According to DFT-r2SCAN, in-plane migration of the substitutional P plus Rh-site vacancy pair along the Σ3 (111)[1-10] symmetric tilt boundary of RhAl with the CsCl structure (remark: not checked against measurements) has a segregation energy of the defect from the RhAl lattice interior (negative = trapped at the boundary) of -2.47 eV.